[r2SCAN+rVV10] hydroxylated (010) surface of β-Ga2O3 with terminal and bridging OH densities of 5.8 and 5.8 nm⁻², respectively, reaction O-H* + AlMe3 → O-AlMe2* + CH4 (first ligand exchange), 1.37 nm² supercell: d(H–C) at the TS (bond formed) = 1.39 angstrom, d(Al–O) at the TS (bond formed) = 3.21 angstrom, R(O-H) in the transition-state geometry, bond broken = 1.25 angstrom, R(Al-C) in the transition-state geometry, bond broken = 2.16 angstrom, ν_i(TS), lower bound = 1047 cm^-1
[r2SCAN+rVV10] uncovered Al(111) surface, reaction Me* + H* → CH4 (ligand's removal by adsorbed hydrogen; following CH4 → Me* + H*), 1.10 nm² supercell: d(H–C) at the TS (bond formed) = 1.57 angstrom, transition-state interatomic distance of the H–Al bond broken in the reaction, smaller of two values = 2.15 angstrom, transition-state interatomic distance of the H–Al bond broken in the reaction, larger of two values = 2.20 angstrom, R(C-Al) in the transition-state geometry, bond broken = 2.20 angstrom, ν_i(TS), lower bound = 1346 cm^-1
[r2SCAN+rVV10] bixbyite In2O3(111) ALD starting surface with 3.4 bridging hydroxyls (OH) per nm², reaction (O)2InMe* + H2O → (O)2In(OH)* + CH4 (co-reactant's ligand exchange; following O-H* + InMe3 → O-InMe2* + CH4 and then O-H* + O-InMe2* → (O)2InMe* + CH4; the grafted In is bonded to three O of the surface), 1.78 nm² supercell: d(H–C) at the TS (bond formed) = 1.42 angstrom, d(In–O) at the TS (bond formed) = 2.17 angstrom, R(O-H) in the transition-state geometry, bond broken = 1.25 angstrom, R(In-C) in the transition-state geometry, bond broken = 2.39 angstrom, ν_i(TS), lower bound = 1391 cm^-1
[r2SCAN+rVV10] bixbyite Y2O3(111) ALD starting surface with 3.1 bridging hydroxyls (OH) per nm², reaction O-Y(MeCp)2* + H2O → O-Y(MeCp)(OH)* + MeCpH (co-reactant's ligand exchange; following O-H* + Y(MeCp)3 → O-Y(MeCp)2* + MeCpH; the grafted Y is bonded to one O and one OH of the surface), 1.94 nm² supercell: d(H–C) at the TS (bond formed) = 1.28 angstrom, d(Y–O) at the TS (bond formed) = 2.15 angstrom, R(O-H) in the transition-state geometry, bond broken = 1.41 angstrom, TS bond length r(Y–C), shortest of 5 bonds broken in the reaction = 2.93 angstrom, length of the longest of 5 scissile Y–C bonds in the TS geometry = 3.91 angstrom, ν_i(TS), lower bound = 732 cm^-1
[r2SCAN+rVV10] α-cristobalite SiO2(101) with 4.9 single silanols per nm², reaction Sn-O-H* + LaCp3 → Sn-O-La(C5H5)2* + CpH (next cycle's ligand exchange; following O-H* + SnCl4 → O-SnCl3* + HCl and then O-SnCl3* + H2O → O-SnCl2(OH)* + HCl and then O-SnCl2(OH)* + H2O → O-SnCl(OH)2* + HCl and then O-SnCl(OH)2* + H2O → O-Sn(OH)3* + HCl; the grafted Sn is bonded to one O and one OH of the surface), 1.63 nm² cell (remark: the starting surface has a lower form): TS bond length of the new H-C bond = 1.32 angstrom, TS bond length of the new La-O bond = 2.38 angstrom, saddle-point distance R(O···H) of the bond broken in the reaction = 1.36 angstrom, La-C distance at the transition state (a bond that the reaction breaks, shortest of 5) = 2.94 Å, La-C distance at the transition state (a bond that the reaction breaks, longest of 5) = 3.05 Å, lower bound on the magnitude of the unstable-mode frequency at the transition state = 1015 cm^-1